Calculated properties

With r2SCAN+rVV10, we obtain for 3R-MoS2 [R3m] (evaluated at temperature T = 600 K) a median mean free path Λ of thermal energy carriers of 67 nm, a median group velocity of heat-carrying phonons of 3.8 km s⁻¹ and a median τ of heat-carrying phonons of 14 ps.
With DFT-r2SCAN, we obtain for monoclinic HfNF [P2_1/c] (evaluated at temperature T = 600 K) a 50% thermal conductivity accumulation frequency of 117 cm⁻¹ and a 90% thermal conductivity accumulation frequency of 612 cm⁻¹.
With DFT-r2SCAN, we obtain for BaPt [P63/mmc] an energy below which phonons contribute half of the electrical resistivity at 77 K of 7.2 meV.
Calculations on rhombohedral CdS [R3m] (evaluated at temperature T = 300 K) with r2SCAN+rVV10 yield a κL along a in a single 100 nm grain of 5.0 W m-1 K-1, a single-grain lattice thermal conductivity κl (b axis, 100 nm grain) of 5.0 W m-1 K-1 and a phonon thermal conductivity in the c direction inside one 100 nm grain of 4.5 W m-1 K-1.
Calculations on monoclinic ordered Zr0.5Ti0.5S3 [Pm] with r2SCAN+rVV10 yield an average second-order on-site IFC of Zr atoms of 260 N/m, an average second-order on-site IFC of Ti atoms of 188 N/m and an average second-order on-site IFC of S atoms of 154 N/m.
With DFT-r2SCAN, we obtain for rhombohedral CaSc3(BO3)4 [R32] an rms displacement of O along c at 298 K of 0.108 Å and a u_rms,⊥c(O, 298 K) of 0.091 Å.
With DFT-r2SCAN, we obtain for rock-salt HfN [Fm-3m] a 1D u_rms(Hf) at 0 K of 0.028 Å and a 1D u_rms(N) at 0 K of 0.051 Å.
With DFT-r2SCAN, we obtain for monoclinic Ca4HoO(BO3)3 [Cm] (evaluated at temperature T = 300 K) a κL along a in a single 100 nm grain of 1.4 W m-1 K-1, a single-grain lattice thermal conductivity κl (b axis, 100 nm grain) of 1.3 W m-1 K-1 and a phonon thermal conductivity in the c direction inside one 100 nm grain of 1.9 W m-1 K-1.
Calculations on orthorhombic BaSiN2 [Cmce] with DFT-r2SCAN yield a highest polar LO phonon frequency of 1065 cm⁻¹.
With DFT-r2SCAN, we obtain for sulfoapatite Ba10(PO4)6S a 1D u_rms(Ba) at 0 K of 0.039 Å, a 1D u_rms(P) at 0 K of 0.043 Å, a 1D u_rms(O) at 0 K of 0.066 Å and a 1D u_rms(S) at 0 K of 0.056 Å.
With r2SCAN+SOC, we obtain for holes in rhombohedral ordered SrTe0.5S0.5 [R-3m] a maximum S²σ/τ at 300 K of 2.9 ×10¹⁰ W/(m K² s), a maximum S²σ/τ at 600 K of 8.5 ×10¹⁰ W/(m K² s) and a maximum S²σ/τ at 900 K of 18 ×10¹⁰ W/(m K² s).
Calculations on BaSrZnAs2 [Cmc21] with r2SCAN and r2SCAN+rVV10 (remark: signs depend on the cell's orientation) yield a 33 component of the linear electro-optic tensor r of 1.16 pm/V, a 13 component of the linear electro-optic tensor r of -0.91 pm/V, a 51 component of the linear electro-optic tensor r of -0.80 pm/V, a 42 component of the linear electro-optic tensor r of 0.36 pm/V and a 23 component of the linear electro-optic tensor r of -0.25 pm/V.
Calculations on monoclinic NdCrOSe2 [C2/m] with DFT-r2SCAN yield a ⟨ωph⟩ of 214 cm⁻¹, a TD derived from the average phonon frequency of 410 K, a largest gap in the phonon spectrum of 70 cm⁻¹, a zero-point vibrational energy of 39.7 meV atom⁻¹ and a constant-volume specific heat capacity at 298 K of 0.303 kJ/(kg K).
Calculations on tetragonal AgIn2AsS2 [I-4m2] (evaluated at temperature T = 300 K) with r2SCAN+rVV10 yield a κL along a in a single 100 nm grain of 1.5 W m-1 K-1, a single-grain lattice thermal conductivity κl (b axis, 100 nm grain) of 1.5 W m-1 K-1 and a phonon thermal conductivity in the c direction inside one 100 nm grain of 0.46 W m-1 K-1.
Calculations on orthorhombic Ta5Si [Cmmm] with DFT-r2SCAN yield a free-carrier plasma frequency of 3.8 eV, a root mean square electron velocity on the Fermi surface of 0.43 ×10⁶ m/s, a N_↑(EF) + N_↓(EF) of 0.51 per eV per atom, an electron-phonon coupling strength of 0.44, a transport electron-phonon coupling constant of 0.43 and a phonon energy at which the cumulative transport electron-phonon coupling reaches half its total of 14 meV.
With r2SCAN+SOC, we obtain for monoclinic LaAs2 [P2_1/c] (remark: The undoped crystal's own electrons and holes change the coefficient by 10 μV/K or more up to 10¹⁸ per cm³ at 300 K, up to 10¹⁹ at 600 K and up to 10²⁰ at 900 K, and the second set's often at heavier doping and lower temperature too. Those values, of which some even have their sign reversed, hang on the gap, and on giving electrons and holes the same relaxation time. r2SCAN usually makes a gap too narrow. HSE06 gives these bands a gap of 0.37 eV) a Seebeck coefficient along the most conductive principal axis at 300 K without doping of -74 μV/K, a Seebeck coefficient along the most conductive principal axis at 600 K without doping of -36 μV/K, a Seebeck coefficient along the most conductive principal axis at 900 K without doping of -27 μV/K, an undoped Seebeck coefficient along the second-best conducting direction at 300 K of 170 μV/K, an undoped Seebeck coefficient along the second-best conducting direction at 600 K of 29 μV/K and an undoped Seebeck coefficient along the second-best conducting direction at 900 K of -30 μV/K.
Calculations on orthorhombic Ca3BiTe [Cmce] (evaluated at temperature T = 600 K) with r2SCAN+rVV10 yield a cubic anharmonic force as a percentage of the harmonic force at classical thermal displacements of 27, a four-phonon scattering as a percentage of all scattering of heat-carrying phonons of 9 and a percent of lattice heat conduction due to interband phonon tunneling of 27.
With r2SCAN+SOC, we obtain for tetragonal TaMoN [P4/nmm] (remark: The undoped crystal's own electrons and holes change the coefficient by 10 μV/K or more up to 10²¹ per cm³ at 300 K, up to 10²¹ at 600 K and up to 10²¹ at 900 K, and the second set's often at heavier doping and lower temperature too. Those values hang on the overlap, and on giving electrons and holes the same relaxation time. r2SCAN can close a real gap. HSE06 gives these bands no gap) an undoped a-axis Seebeck coefficient at 300 K of 2 μV/K, an undoped a-axis Seebeck coefficient at 600 K of 5 μV/K, an undoped a-axis Seebeck coefficient at 900 K of 8 μV/K, a Seebeck coefficient Sc of the undoped material at 300 K of -4 μV/K, a Seebeck coefficient Sc of the undoped material at 600 K of -7 μV/K and a Seebeck coefficient Sc of the undoped material at 900 K of -10 μV/K.
Calculations on triclinic Cs2Li2SiO4 [P-1] (evaluated at temperature T = 300 K) with DFT-r2SCAN yield a κL along a of 1.4 W m-1 K-1, a κph ∥ b of 1.3 W m-1 K-1 and a lattice part of the thermal conductivity along c of 0.84 W m-1 K-1.
Calculations on holes in tetragonal Ag3SbS4 [I-42m] with r2SCAN+SOC (remark: The undoped crystal's own electrons and holes change the coefficient by 10 μV/K or more up to 10¹⁹ per cm³ at 600 K and up to 10¹⁹ at 900 K, and the second set's often at heavier doping and lower temperature too. Those values, of which some even have their sign reversed, hang on the gap, and on giving electrons and holes the same relaxation time. r2SCAN usually makes a gap too narrow. HSE06 gives these bands a gap of 1.16 eV) yield a Seebeck coefficient at 300 K and a carrier concentration of 1e+18 cm⁻³ of 623 μV/K, a Seebeck coefficient at 300 K and a carrier concentration of 1e+19 cm⁻³ of 428 μV/K, a Seebeck coefficient at 300 K and a carrier concentration of 1e+20 cm⁻³ of 250 μV/K and a Seebeck coefficient at 300 K and a carrier concentration of 1e+21 cm⁻³ of 103 μV/K.
Calculations on Sr2ScRuO6 [C2/m] with DFT-r2SCAN (remark: has imaginary modes) yield a softest phonon mode frequency (negative if unstable) of -36 cm⁻¹ and a frequency of the highest phonon mode of 805 cm⁻¹.
With DFT-r2SCAN, we obtain for tetragonal Na2PtH4 [I4/mmm] (evaluated at temperature T = 300 K) a κL along a of 4.0 W m-1 K-1, a κph ∥ b of 4.0 W m-1 K-1 and a lattice part of the thermal conductivity along c of 2.6 W m-1 K-1.
With r2SCAN and HSE06, we obtain for YCu3(OH)6Cl3 [P-3m1] a wavenumber of the most intense infrared band of 3548 cm⁻¹, an integrated intensity of the strongest infrared absorption band of 5218 km/mol, a total intensity of the IR-active modes of 11052 km/mol and a highest polar LO phonon frequency of 3599 cm⁻¹.
Calculations on electrons in cubic NbRhGe [F-43m] with HSE06+SOC yield a maximum S²σ/τ at 300 K of 7.6 ×10¹⁰ W/(m K² s), a maximum S²σ/τ at 600 K of 20 ×10¹⁰ W/(m K² s) and a maximum S²σ/τ at 900 K of 37 ×10¹⁰ W/(m K² s).
Calculations on monoclinic LiSbS2 [C2/c] with DFT-r2SCAN yield a mean vibrational wavenumber of the Li sublattice of 171 cm⁻¹, a mean vibrational wavenumber of the Sb sublattice of 110 cm⁻¹ and a mean vibrational wavenumber of the S sublattice of 190 cm⁻¹.
With DFT-r2SCAN, we obtain for tetragonal CuBe2GaTe4 [I-42m] a thermal-expansion term (dE_g/dT)_TE at 300 K of 0.02 meV/K, a lattice expansion contribution to the zero-point renormalization of the band gap of 6 meV and a band gap shift at 300 K due to zero-point and thermal lattice expansion of 9 meV.
Calculations on holes in AgAuTe [C2/m] with r2SCAN+SOC (remark: The undoped crystal's own electrons and holes change the coefficient by 10 μV/K or more up to 10²¹ per cm³ at 300 K, up to 10²¹ at 600 K and up to 10²¹ at 900 K, and the second set's often at heavier doping and lower temperature too. Those values hang on the overlap, and on giving electrons and holes the same relaxation time. r2SCAN can close a real gap. HSE06 gives these bands no gap) yield a Seebeck coefficient at 300 K and a carrier concentration of 1e+18 cm⁻³ of 8 μV/K, a Seebeck coefficient at 300 K and a carrier concentration of 1e+19 cm⁻³ of 8 μV/K, a Seebeck coefficient at 300 K and a carrier concentration of 1e+20 cm⁻³ of 9 μV/K and a Seebeck coefficient at 300 K and a carrier concentration of 1e+21 cm⁻³ of 15 μV/K.
Calculations on orthorhombic YB3O6 [Ibam] with DFT-r2SCAN yield a wavenumber of the most intense infrared band of 1380 cm⁻¹, an integrated intensity of the strongest infrared absorption band of 2265 km/mol, a total intensity of the IR-active modes of 10053 km/mol and a highest polar LO phonon frequency of 1544 cm⁻¹.
With r2SCAN+U, we obtain for rhombohedral MnIn2HfO6 [R3] a Ps of 92.8 μC/cm², a ferroelectric switching barrier (upper bound) of 132 meV atom⁻¹, an upper bound to the double-well depth of the polar distortion of 53.4 meV atom⁻¹, an ideal polarisation reversal field (upper limit) of 64.9 MV/cm and an E_nonpolar − E_polar of 53.4 meV atom⁻¹.
With r2SCAN+SOC, we obtain for holes in orthorhombic Na3LiP2O7 [C222_1] (remark: The holes are so heavy that they may hop rather than move in bands, which the calculation assumes) a Seebeck coefficient at 600 K and a carrier concentration of 1e+18 cm⁻³ of 820 μV/K, a Seebeck coefficient at 600 K and a carrier concentration of 1e+19 cm⁻³ of 622 μV/K, a Seebeck coefficient at 600 K and a carrier concentration of 1e+20 cm⁻³ of 424 μV/K and a Seebeck coefficient at 600 K and a carrier concentration of 1e+21 cm⁻³ of 228 μV/K.
With HSE06+SOC, we obtain for holes in CsCl-type RbBr a Seebeck coefficient at 900 K and a carrier concentration of 1e+18 cm⁻³ of 877 μV/K, a Seebeck coefficient at 900 K and a carrier concentration of 1e+19 cm⁻³ of 678 μV/K, a Seebeck coefficient at 900 K and a carrier concentration of 1e+20 cm⁻³ of 480 μV/K and a Seebeck coefficient at 900 K and a carrier concentration of 1e+21 cm⁻³ of 283 μV/K.
With DFT-r2SCAN, we obtain for cubic NaNiH3 [Pm-3m] a V/N of 8 Å³ per atom.